Calculated properties

- aluminum arsenide (AlAs), Ge_As, charge +1, 2 unpaired electrons: DFT-PBEsol (remark: rough, as its electronic state depends on the k-points; sensitive to a small gap between the defect's levels) on-site force constant of Ge along the softest direction 6.8 eV/Å², intermediate principal value of the onsite force-constant tensor Φ_ii of the germanium atom 6.8 eV/Å², Ge self-force constant along the stiffest principal axis 10.1 eV/Å²